Simulation summary

Formula & Space group & System & Method & Result \\
\hline
CuAgCoBr$_4$ & #82 & +3% [110] uniaxial strain & r²SCAN & calculated bandgap energy 1.23 eV \\
CuTl$_2$PSe$_2$ & #119 & - & GGA-PBEsol & DOS near E$_F$ (about ±0.2 eV) 0.106 states/eV per atom; shear modulus (VRH average) 20.93 GPa; E$_{Hill}$ 55.81 GPa; single-crystal elastic constant C11 89.87 GPa; single-crystal elastic constant C12 31.20 GPa; single-crystal elastic constant C13 47.30 GPa \\
Hg2GeSiAs4 & I-4 & - & rev-vdW-DF2 & formation enthalpy 0.06 eV per atom \\
YScO$_2$ & #166 & P = 12 GPa & HISS & lowest zone-center optical phonon frequency (negative if imaginary) 153.1 1/cm \\